First-principles data

Q: What does r2SCAN+rVV10 give for the reaction BuPO3H2 → O2P(OH)Bu* + H* (by O-H scission; BuPO3H2 = butylphosphonic acid) on clean Pt(111) (in-plane cell area 1.07 nm²) (remark: this method missed its lab check on barriers; its electronic state is in doubt)?
A: The reaction barrier from the adsorbed state is 0.66 eV and the transition-state energy relative to the separated reactants is -0.97 eV.